First-principles data

PbHfO$_{3}$ in R3m, No. 160 / DFT (PBE) / lattice constant a 5.879 Å / lattice constant c 7.319 Å / density 9.861 g/cm³ / mean distance to the nearest neighbour 2.127 Å / shortest distance from O to its first shell of neighbours 2.039 Å / longest distance from O to its first shell of neighbours 2.161 Å